DFT results

rhombohedral Li2TaNbO6 in R3, No. 146 was studied in optB88-vdW (remark: doubtful: it includes the strain energy of another functional's geometry), where its energy relative to the composition-weighted average of LiNbO3 and LiTaO3 in their R3c forms equals 1.422 meV atom⁻¹.